Computed values

Compound  System  Method  Shortest Cl-Hf bond length between adsorbate and surface [angstrom]  Shortest Ta-O bond length between adsorbate and surface [angstrom]  Largest change in Ta–Cl bond distance upon adsorption [angstrom]
adsorption structure of TaCl5 on bare, non-hydroxylated m-HfO2(-111)  associative (non-dissociative) adsorption at 0.76 nm⁻²  r²SCAN+rVV10  2.68  1.88  0.217